Simulation summary

β-trisilicon tetranitride (P63/m, no. 176), platinum substitutional on silicon, q = -3, S = 1/2, approximately C1 symmetry by hybrid DFT (HSE06) => N↑ − N↓ summed over all N atoms 0.33 electrons, N↑ − N↓ summed over all Pt atoms 0.60 electrons, N↑ − N↓ summed over all Si atoms 0.07 electrons
Mo(110)-adsorbed Mo((CH3)3CN)Cl2 by rev-vdW-DF2 (remark: a bond is so stretched that an adsorbate may be little more than its pieces; some starts fell apart, so it may be short-lived) => q_ads (Bader) -1.52 e, work-function difference between the surface with and without the adsorbate, one adsorbate per 1.12 nm² -0.98 eV, wavenumber of the stiffest harmonic adsorbate mode 3000 cm^-1
Si-site As at the (101) twin boundary in NiSi (MnP structure type), one segregated atom for every 1.01 nm² of boundary by DFT (r2SCAN) (remark: not checked against measurements; the fracture surfaces are metastable) => Rice-Wang ΔW_sep per solute, no solute migration to a better surface site after cleavage (< 0 embrittling) -1.09 eV, Δ(2γ_int), solute left at its as-cleaved site -0.17 J/m2, E_seg^FS (substitutional in bulk NiSi → as-cleaved surface site, negative = bound) -1.34 eV
gas-phase electron-impact dissociative ionization AlCl2(NH2) + e⁻ → NH2⁺ + AlCl2 + 2e⁻ by PBE0-D3(BJ)//ωB97X-D3(BJ) (remark: not checked against measurements) => thermochemical threshold at 0 K 15.46 eV